DFT results

Formula, Case, Functional, Remark, Result
Ru(0001)-(2×2) with 0.25 ML of O in hcp sites, "surface O atom (bonded to 2 Ru, and to Hf of the adsorbate; 0.5 Å above the adsorbate-free surface's top heavy atom) beside intact adsorbed HfBr4, 0.99 nm⁻² coverage", RPBE ΔSCF on r2SCAN+rVV10 geometries, "its lab check passed, but had no case like this; partly dissociated, with a bond stretched by over 18%; a bond of the surface opens", "O 1s binding energy (referenced to the Fermi level, calibrated to one measured line) 530.02 eV"
α-cristobalite SiO2(101) with 4.9 single silanols per nm², "surface O atom (bonded to H and Si, and to Zr of the adsorbate; level with the adsorbate-free surface's top heavy atom) beside intact adsorbed ZrI4, coverage 0.61 per nm²", HSE06 ΔSCF on r2SCAN+rVV10 geometries, "its lab check passed, but had no case like this", O 1s core-electron binding energy (CEBE) from the adsorbate-free substrate's vacuum level on a scale anchored to one measured line 539.02 eV; binding energy offset of the oxygen 1s photoemission peak from the substrate's own peak 1.07 eV
Si(100)-(2×1) with one OH and one H coadsorbed on each dimer in a non-alternating arrangement along the row, "O atom (in C5H2F6O2; bonded to C, and to Si of the surface; accepting an H bond from O) of reacted hexafluoroacetylacetone (enol) (inserted into a surface Si-Si bond), 0.85 nm⁻² coverage", HSE06 ΔSCF on r2SCAN+rVV10 geometries, "its lab check passed, but had no case like this; other products may be lower", O 1s core-electron binding energy (CEBE) from the adsorbate-free substrate's vacuum level on a scale anchored to one measured line 536.76 eV
"clean (010) face of orthorhombic NiSi (Pnma, shortest axis b)", "O atom (in C2F3O; bonded to C, and to Si of the surface) of reacted CF3COOH (split into OH (on Si) and C2F3O (on Ni and Si)), 0.89 nm⁻² coverage", RPBE ΔSCF on r2SCAN+rVV10 geometries, "its lab check passed, but had no case like this; the thin slab distorts; the surface is metastable, as it has a lower form; other products may be lower", "O 1s binding energy (referenced to the Fermi level, calibrated to one measured line) 531.28 eV"